According to SOGGA, the Hg_Au defect in Au₂Cu₁₃ (P-1) (substituted fraction x = 1/4) (remark: doubtful: it includes the strain energy of another functional's geometry) has a substitutional energy of 0.51 eV.

At the optPBE-vdW level, the P_N defect (next to 4 V and 2 W) in V₂W₂CN₃ (Fmm2) (substituted fraction x = 1/9) (remark: doubtful: it includes the strain energy of another functional's geometry) shows a substitutional energy of 2.41 eV.

At the r2SCAN level, the Sc_Ti defect in TiNi₂Si₆ (P-3m1) (substituted fraction x = 1/4) shows a substitutional energy of -0.28 eV.

According to PBEsol, the S_N defect in Nb₂WCN₂ (P-6m2) (substituted fraction x = 1/8) has a substitutional energy of 2.00 eV.

At the PBEsol level, the Au_Hg defect in Li₂HgSnTe₄ (I-42m) (substituted fraction x = 1/4) shows a substitutional energy of 0.88 eV.

According to AM05, the Mo_Mg defect in orthorhombic MgSiO₃ perovskite (substituted fraction x = 1/8) (remark: doubtful: it includes the strain energy of another functional's geometry) has a substitutional energy of 7.08 eV.

According to PBEsol, V substituting for Ge in alpha-quartz GeO2 (P3121) (1 in 9) has a substitutional energy of -1.42 eV.

According to SevenNet-0 (machine-learned potential), the Cr_Nb defect (6-fold site) in Nb₃Si₂ (P4/mbm) (substituted fraction x = 1/18) has a substitutional energy of 1.08 eV.

At the r²SCAN+D3(BJ) level, the Nb_Ti defect (next to 8 Rh and 4 Ti) in Ti₃IrRh₂ (P4/mmm) (substituted fraction x = 1/12) shows a substitutional energy of 0.80 eV.

At the SCAN+rVV10 level, the Sn_As defect in Ba₂ScAsO₆ (Fm-3m) (substituted fraction x = 1/4) (remark: doubtful: it includes the strain energy of another functional's geometry) shows a substitutional energy of 0.67 eV.

According to r²SCAN+SOC, the Te_Sb defect (next to 1 Al, 2 Ga and 1 In) in InGa₄AlSb₆ (P2) (substituted fraction x = 1/24) (remark: doubtful: it includes the strain energy of another functional's geometry) has a substitutional energy of 0.18 eV.

At the PBEsol level, the S_N defect (site 1 of 6) in YSc₃In₂N₆ (P3m1) (substituted fraction x = 1/24) (remark: doubtful) shows a substitutional energy of 0.60 eV.

According to r2SCAN, the Bi_V defect in A15 V₃Co (substituted fraction x = 1/24) has a substitutional energy of 2.37 eV.

According to SevenNet-0 (machine-learned potential), the Pb_Ga defect in Sr₃Ga₃Si₂SbO₁₄ (P321) (substituted fraction x = 1/6) has a substitutional energy of 3.39 eV.

At the PBEsol level, the I_Se defect in Co₃Sn₂Se₂ (R-3m) (substituted fraction x = 1/8) shows a substitutional energy of 1.55 eV.

According to HSE06, the Hf_Zr defect in ZrV₂Ga₄ (I4/mmm) (substituted fraction x = 1/4) has a substitutional energy of 0.39 eV.